First-principles data

We ran RPBE on r²SCAN geometries on Pd on Ru's site in Ru2Al3 in I4/mmm (rich limits set by the pure elements or spontaneous vacancies, ignoring other compounds) (remark: not checked against measurements) and found that its Pd impurity formation energy in the Ru-rich limit, referenced to bulk Pd is -0.34 eV and its Pd impurity formation energy in the Al-rich limit, referenced to bulk Pd is -2.02 eV.
When an extra Ga atom in amorphous Al3O3N (charge +1, Fermi level at mid-gap, mean over cells' lowest sites) is calculated with PBEsol on r²SCAN geometries (remark: not checked against measurements; a learned potential made the glass), the heat of solution relative to bulk Ga is 0.96 eV and the formation energy with μ_Ga set to the energy of an isolated Ga atom is -2.11 eV.
When an Ag-on-Al substitution in AlOs in Pm-3m is calculated with optB86b-vdW on r²SCAN geometries (remark: not checked against measurements), the solution energy of Ag relative to bulk Ag and bulk Al is 3.37 eV.
We ran RPBE on r²SCAN geometries on an In-on-Mo substitution in molybdenum monocarbide (MoC) in P-6m2 (rich limits set by the pure elements or spontaneous vacancies, ignoring other compounds) (remark: not checked against measurements) and found that its In impurity formation energy in the Mo-rich limit, referenced to bulk In is 5.24 eV and its In impurity formation energy in the C-rich limit, referenced to bulk In is 4.87 eV.
When an added Zr atom in a-SiCN:H (H content 39 at.%) (charge +1, Fermi level at mid-gap, mean over cells' lowest sites) is calculated with r²SCAN+rVV10 on r²SCAN geometries (remark: not checked against measurements; the glass is a bond-switching model), the heat of solution relative to bulk Zr is 0.71 eV and the formation energy with μ_Zr set to the energy of an isolated Zr atom is -5.25 eV.
When a Sc-on-Rh substitution in rhodium monosilicide (RhSi) in Pnma is calculated with optB86b-vdW on r²SCAN geometries (remark: not checked against measurements), the solution energy of Sc relative to bulk Sc and bulk Rh is 1.03 eV.
We ran DFT (r2SCAN) on an additional indium atom in the amorphous Ti35Al15N50 matrix (relaxed from the largest voids, mean over sites) (remark: not checked against measurements; a learned potential made the glass) and found that its heat of solution relative to bulk In is 2.41 eV.
We ran r²SCAN+rVV10 on r²SCAN geometries on a single Ni interstitial in a-C:H with 36% H content (charge +1, Fermi level at mid-gap, mean over cells' lowest sites) (remark: not checked against measurements; the glass is a bond-switching model) and found that its heat of solution relative to bulk Ni is 2.04 eV and its formation energy with μ_Ni set to the energy of an isolated Ni atom is -2.81 eV.
We ran RPBE on r²SCAN geometries on Mg on Rh's site in RhAl in Pm-3m (remark: not checked against measurements) and found that its solution energy of Mg relative to bulk Mg and bulk Rh is 2.74 eV.
We ran optB86b-vdW on r²SCAN geometries on a substitutional Au atom in wolfram (W) in Pm-3n (the lowest of the inequivalent sites) (remark: not checked against measurements) and found that its heat of solution of Au from bulk gold is 1.14 eV.
When an extra Y atom in amorphous HfO2 (charge +3, Fermi level at mid-gap, mean over cells' lowest sites) is calculated with r²SCAN+rVV10 on r²SCAN geometries (remark: not checked against measurements; a learned potential made the glass; the glass settled further in some cells), the heat of solution relative to bulk Y is -5.36 eV and the formation energy with μ_Y set to the energy of an isolated Y atom is -9.69 eV.
When a substitutional Bi atom in elemental tantalum (Ta) in Im-3m is calculated with RPBE on r²SCAN geometries (remark: not checked against measurements), the heat of solution of Bi from bulk bismuth is 0.90 eV.
We ran PBEsol on r²SCAN geometries on a Zn interstitial in molybdenum mononitride (MoN) in Pnma (remark: not checked against measurements; the perfect host can distort, which makes this less sure) and found that its heat of solution of Zn from bulk zinc is 7.19 eV.
When a Zr-on-Hf substitution in hafnium diboride (HfB2) in P6/mmm is calculated with PBEsol on r²SCAN geometries (remark: not checked against measurements; may not be converged with the cell's size), the solution energy of Zr relative to bulk Zr and bulk Hf is 0.00 eV.
When an extra Co atom in amorphous LaAlO3 (charge -1, Fermi level at mid-gap, mean over cells' lowest sites) is calculated with PBEsol on r²SCAN geometries (remark: not checked against measurements; a learned potential made the glass), the heat of solution relative to bulk Co is 3.57 eV and the formation energy with μ_Co set to the energy of an isolated Co atom is -2.25 eV.
When a Nb-on-Si substitution in tantalum disilicide (TaSi2) in P6222 is calculated with optB86b-vdW on r²SCAN geometries (remark: not checked against measurements), the solution energy of Nb relative to bulk Nb and bulk Si is 1.96 eV.
We ran r²SCAN+rVV10 on one triplet O2 molecule in amorphous SiO_x network with stoichiometry x = 1.75 (represented by Si40O70) (at one cell's lowest site, centred 3.11 Å from the nearest atom of the undisturbed glass, closest contact O to O 3.08 Å) (remark: not checked against measurements; the glass is a bond-switching model; the search can miss sites where the gas takes an electron or reacts) and found that its E(host + dissolved gas) − E(host) − E(free gas) is -0.30 eV and its zero-point energy (ZPE) contribution to the energy of solution is 0.02 eV.
We ran PBEsol on rescaled r²SCAN geometries on interstitial C in RuO2 in P42/mnm (most stable site, C taken from CH4 with release of H2) (remark: not checked against measurements; run without spin, though r2SCAN would give the crystal moments) and found that its solution energy without ZPE correction is 4.30 eV and its ZPE-corrected solution energy (ZPE from r2SCAN) is 3.84 eV.
When an Ag-on-C substitution in molybdenum hemicarbide (Mo2C) in Pbcn is calculated with optB86b-vdW on r²SCAN geometries (remark: not checked against measurements), the Ag impurity formation energy, referenced to bulk Ag and diamond is 7.27 eV.